First-principles data

Q: What does r2SCAN meta-GGA give for As substituting for Si at the (211) twin boundary in C11b MoSi2 (one solute atom per 0.85 nm²) (remark: not checked against measurements)?
A: The segregation energy at the most stable site, relative to a substitutional site in bulk MoSi2 (negative = favorable segregation) is -0.44 eV.